crystal, space group, case, functional, remark, result
Cd2Hf3O8, C2/m, -, r²SCAN, -, density 8.14 g/cm³; cohesive energy 6.30 eV/atom
TlZn8Te6Se3, P1, -, HSE, -, theoretical band gap 0.75 eV
ZrTiCo4, F-43m, (2 1 0) surface, r²SCAN, -, surface energy 2.52 J/m²
Mo4As3S8, P-3, -, HSE, -, theoretical least direct gap 1.95 eV; theoretical band gap with spin-orbit coupling 1.10 eV
LiNi2O4, Fd-3m, -, r²SCAN, the magnetic order is undecided, net magnetic moment 0.00 μB per atom
CsNa2Ba2H5Cl2, I4/mmm, -, r²SCAN, -, volume 21.1 Å³ per atom
TiVC2, R-3m, (10-14) surface, r²SCAN, -, work function 4.11 eV
CuNbO3, R3c, -, r2SCAN+U, -, net magnetic moment 0.00 μB per atom
Ag11V12IF72, Pm, -, r²SCAN, -, density 3.87 g/cm³; energy above competing phases 17 meV/atom; cohesive energy 4.12 eV/atom
Ge7Se3, Amm2, -, r2SCAN+rVV10, -, density 5.12 g/cm³; energy above competing phases 93 meV/atom; cohesive energy 3.71 eV/atom; states at Fermi level 0.10 per eV per atom
Ba2Sc8Ni7Sb8S2, P-4m2, -, r²SCAN, -, formation energy -1.18 eV per atom
Ag2CdSiTe2Se2, C2, -, r2SCAN+rVV10, -, formation energy -0.29 eV per atom